HISS+SOC gives a (11-20) slab of As2CoHfY [#186] (8.0 Å film) a calculated band gap of 0.36 eV.
BEEF-vdW gives a (110) slab of Sn [#205] (8.5 Å film) (remark: doubtful: the cells may differ in a second way, such as a distortion that only some of them made, so their differences needn't come from the stated change) a work function of 4.27 eV. In experiments on Sn (I41/amd), the work function is 4.35 eV.
DFT-HSE06 predicts that Bi substituting for Zn in Mg2ZnO3 [P4/mmm] (1 in 8) has a calculated widest gap near the Fermi level of 2.420 eV and a calculated gap between filled and empty levels of 0.000 eV.
optB86b-vdW gives a two-dimensional structure of CaCl2O2Pb2 [#12] (1 layer) an ionization energy of 6.27 eV.
DFT-HSE06 gives an Y dopant on a Ba site in Ba2LaO6Ta [#148] (1 in 8) a calculated widest gap near the Fermi level of 5.063 eV and a calculated gap between filled and empty levels of 0.000 eV.
DFT-PBEsol gives a (110) slab of Al4Co5Cr [#123] (6.0 Å film) a magnetic moment of 0.10 μB per atom.
DFT-r2SCAN predicts that Ga3NPSb [P3m1] has a density of states within about 0.2 eV of the Fermi level of 0.145 states/eV per atom.
DFT (LDA) gives BaSe6Ta2 [#12] (remark: doubtful: it includes the strain energy of another functional's geometry) a formation energy of -0.83 eV per atom.
DFT-PBEsol predicts that a Zr dopant on a Ba site (6-fold site) in palmierite-type Ba3O8V2 (16.7% Zr) has a net spin moment of the cell of 2 μB.
DFT-HSE06 predicts that a neutral Al-on-Pt antisite in AlPtV6 [#200] (32-atom cell) has a density of states within about 0.4 eV of the Fermi level of 0.800 states/eV per atom.
WC predicts that MnPt7Ge2Bi2 [I4/mmm] has a density of states within about 0.4 eV of the Fermi level of 0.544 states/eV per atom, a spin polarisation near the Fermi level of 10.83 % and a largest spin moment on one atom of 3.668 μB.
DFT-HSE06 predicts that an Al dopant on a Sn site in S2Sn [#122] (1 in 10) (remark: doubtful: it includes the strain energy of another functional's geometry) has a substitution energy of -0.09 eV.
DFT-HSE06 gives a neutral missing Pt atom (11-fold site) in PPt5Sn [#123] (28-atom cell, from the pure elements) (remark: doubtful: it includes the strain energy of another functional's geometry) a formation energy of 0.85 eV.
DFT (LDA) gives a neutral Sn-on-Te antisite (site 1 of 3) in Pb5Se3SnTe3 [#8] (36-atom cell, from the pure elements) (remark: doubtful: it includes the strain energy of another functional's geometry) a formation energy of 1.96 eV.
HISS predicts that a (100) slab of CuNb6Ni [#139] (11.6 Å film) has a density of states within about 0.2 eV of the Fermi level of 0.786 states/eV per atom.
DFT-PBEsol predicts that a Sc dopant on a Ti site in IrSiTi [#62] (1 in 8) has a substitution energy of -0.31 eV.
DFT-r2SCAN predicts that the (101) surface of Ba4Sr4Ca5 [I4/m] (16.5 Å film) has a mean distance to the nearest neighbour of 4.020 Å, a distance between the film's outermost nuclei of 15.77 Å and a shortest distance between two atoms of 3.833 Å.
r2SCAN+D3(BJ) gives GaInSe3 [#12] a mean spacing of the layers of 10.40 Å.
DFT-PBEsol predicts that Al4GePt [#123] has a lowest optical phonon at the zone centre (negative if imaginary) of 105.9 cm⁻¹.
DFT-PBEsol predicts that a (100) slab of Au4InSi [#2] (8.9 Å film) (remark: doubtful: the cells may differ in a second way, such as a distortion that only some of them made, so their differences needn't come from the stated change) has a work function of 4.79 eV.
SevenNet-0+D3(BJ) (machine-learned potential) gives a Pb dopant on a Sn site in Hf3S2Se8Sn2 [#164] (1 in 6) a substitution energy of 0.95 eV.
DFT-r2SCAN gives a Br dopant on a N site (site 2 of 2) in Al8C3N4 [#166] (25% Br) a density of states within about 0.4 eV of the Fermi level of 0.108 states/eV per atom.
DFT (LDA) gives Ge5Sn [#11] (remark: doubtful: it includes the strain energy of another functional's geometry) a formation energy of 0.03 eV per atom.
DFT-PBEsol gives TiMnPd6Zn8 [I4/mmm] (remark: doubtful) a density of states within about 0.4 eV of the Fermi level of 0.446 states/eV per atom, a spin polarisation near the Fermi level of -7.41 %, a largest spin moment on one atom of 3.172 μB and an energy of mixing from MnPd3Zn4 and TiPd3Zn4 in the P4/mmm structure of 2.826 meV/atom.